Simulation summary

formula	system	functional	remark	result
GaN	Mn–vacancy complex (Mn_Ga–v_N), charge -1, spin 2, about C1 symmetry, nucleus: N with 4 Ga at 1.92 to 1.97 Å, 3.59 Å from the atom with the most spin, mean of 2 alike	r2SCAN on HSE06 geometries	may be spin-contaminated; in a test radical the isotropic part was over 25% off the all-electron value	isotropic hyperfine parameter A_iso of ¹⁴N -4.97 MHz; ¹⁴N dipolar HFCC A_dip (A∥ = A_iso + 2A_dip) -0.31 MHz
AlN	Mg–O complex (Mg_Al–O_N), charge +1, spin 1/2, about Cs symmetry, nucleus: N with 3 Al at 1.91 Å and 1 Mg at 2.21 Å, with the most spin	PBEsol on HSE06 geometries	-	isotropic hyperfine parameter A_iso of ¹⁴N 7.16 MHz; ¹⁴N dipolar HFCC A_dip (A∥ = A_iso + 2A_dip) 15.8 MHz; CQ(¹⁴N) 2.55 MHz; net unpaired spin inside the atomic Voronoi polyhedron 0.342 electrons
hexagonal BN	B–H complex (B_N–H_i), at the measured lattice, charge 0, spin 1/2, about Cs symmetry, nucleus: N with 3 B at 1.43 to 1.46 Å, 2.55 Å from the atom with the most spin, mean of 2 alike	DD-PBE0 on HSE06 geometries	-	isotropic hyperfine parameter A_iso of ¹⁴N 3.71 MHz; ¹⁴N dipolar HFCC A_dip (A∥ = A_iso + 2A_dip) 1.37 MHz; CQ(¹⁴N) -0.49 MHz; net unpaired spin inside the atomic Voronoi polyhedron 0.022 electrons
β-N4Si3	Hf–Si complex (Hf_Si–Si_N), charge -2, spin 1/2, on the N site with 3 Si at a mean 1.74 Å, about C1 symmetry, nucleus: N with 3 Si at 1.74 to 1.75 Å, 2.79 Å from the atom with the most spin	HSE	-	isotropic hyperfine parameter A_iso of ¹⁴N 11.1 MHz; ¹⁴N dipolar HFCC A_dip (A∥ = A_iso + 2A_dip) 2.09 MHz; CQ(¹⁴N) -2.38 MHz; ηQ 0.11; net unpaired spin inside the atomic Voronoi polyhedron 0.048 electrons; local s-channel spin population (PAW-sphere projection) 0.004 electrons